DFT results

r2SCAN gives AgTe3 (P21212) an enthalpy of formation of 0.02 eV per atom.
PBE predicts that Ag2NdO4 (I41/a) has an enthalpy of formation of -1.27 eV per atom.